{"compound": "TiCoIr", "space_group": "Imma", "method": "DFT (r2SCAN)", "formation enthalpy [eV per atom]": -0.4}